| Compound | Case | Functional | Remark | Binding energy Eb of the oxygen 1s level with respect to the vacuum level of the surface without adsorbates (calibrated to one measured line) [eV] | O 1s relative binding energy (substrate line set to zero) [eV] |
|---|---|---|---|---|---|
| hydroxylated m-HfO2(001) at a bridging OH coverage of 7.6 nm⁻² | O atom (bonded to N, and to Hf of the surface) of intact adsorbed N2O, surface concentration Γ = 0.95 nm⁻² | HSE06 ΔSCF on r2SCAN+rVV10 geometries | its lab check passed, but had no case like this; less sure, as electrons probably drifted into a level that the hole pulls down | 540.93 | 5.62 |
| (101) face of alpha-cristobalite SiO2 carrying 4.9 hydroxyls per square nanometre as single silanols | O atom (in C3H9O2Si; bonded to C and Si; accepting an H bond from O; one of 2 alike) of the adsorbed product of the step O-H* + SiMe(OMe)3 → O-SiMe(OMe)2* + MeOH, surface concentration Γ = 0.61 nm⁻² | PBEsol ΔSCF on r2SCAN+rVV10 geometries | its lab check passed, but had no case like this; the product may have lower forms | 538.52 | 0.58 |
| hydroxylated m-ZrO2(-111) at a bridging OH coverage of 4.5 nm⁻² | surface O atom (bonded to 3 Zr, and to Ti of the adsorbate; 0.9 Å below the adsorbate-free surface's top heavy atom) beside intact adsorbed Ti(NMe2)4, surface concentration Γ = 0.75 nm⁻² | PBEsol ΔSCF on r2SCAN+rVV10 geometries | its lab check passed, but had no case like this; a bond of the surface opens | 534.33 | -0.50 |
| hydroxylated α-Al2O3(0001) (15.3 bridging OH/nm²) | surface O atom (bonded to 2 Al, and to Si of the adsorbate; level with the adsorbate-free surface's top heavy atom; one of 3 alike) beside the adsorbed product of the step O-H* + (O)2SiHCl* → (O)3SiH* + HCl (earlier: SiHCl3 binds at O-H and loses Cl as HCl, then the grafted group loses Cl as HCl to another O-H), surface concentration Γ = 0.73 nm⁻² | HSE06 ΔSCF on r2SCAN+rVV10 geometries | its lab check passed, but had no case like this; the product may have lower forms | 534.87 | 0.72 |